Simulation summary

DFT (PBE) predicts that AlScFe2O6 (R3) (remark: doubtful) has an electron effective mass of 2.77 electron masses.
PBE+D3(BJ) gives rhombohedral LuNaH<sub>2</sub>F<sub>2</sub> (R3m, no. 160) (remark: doubtful) a hole mass (harmonic mean over directions) of 4.445 m_e.